Calculated properties

CsCu₂Br₃ [Cmcm]
functional: r²SCAN+rVV10
remark: has imaginary modes; without LO-TO splitting
highest-frequency Γ mode without LO–TO splitting: 191 cm⁻¹

Ga2S3 [I41md]
functional: r²SCAN+rVV10
phonon contribution to the Helmholtz free energy (T = 50 K): 42 meV/atom
phonon contribution to the Helmholtz free energy (T = 100 K): 39 meV/atom
phonon contribution to the Helmholtz free energy (T = 200 K): 23 meV/atom
phonon contribution to the Helmholtz free energy (T = 298 K): -3 meV/atom
phonon contribution to the Helmholtz free energy (T = 600 K): -121 meV/atom
phonon contribution to the Helmholtz free energy (T = 1000 K): -337 meV/atom